Q: What does r2SCAN+rVV10 give for initially bare monoclinic ZrO2(-111), after adsorbing 5.3 HF per nm² (1.33 nm² cell) (remark: a rebuilt layer, which a real surface needn't reach; from a provisional projection)?
A: The average ICOHP of the F-Zr bonds for added F coordinated to 2 Zr is -3.29 eV and the avg. F-Zr bond order from ICOBI, added F on 2 Zr is 0.36.